{"compound": "beta-gallium oxide", "space_group": "C2/m", "system": "substitutional Li on the Ga site, charge +1, spin 3/2, on the Ga site with 4 O at a mean 1.84 Å, about Cs symmetry, nucleus: Ga with 6 O at 1.93 to 2.06 Å, 4.39 Å from the atom with the most spin, mean of 2 alike", "method": "DD-PBE0 on HSE06 geometries", "remark": "the ground state is unsure; the sign means little, as η is near 1", "nuclear quadrupole coupling constant (NQCC) of gallium-69 [MHz]": 10.6}
{"compound": "gallium nitride", "system": "pair made of substitutional Mn on the Ga site and a vacant N site, charge +2, spin 3/2, about Cs symmetry, nucleus: Ga with 4 N at 1.93 to 1.98 Å, 3.08 Å from the atom with the most spin, mean of 2 alike", "method": "r²SCAN on HSE06 geometries", "remark": "may be spin-contaminated", "nuclear quadrupole coupling constant (NQCC) of gallium-69 [MHz]": 10.6, "net unpaired spin inside the atomic Voronoi polyhedron [electrons]": 0.009}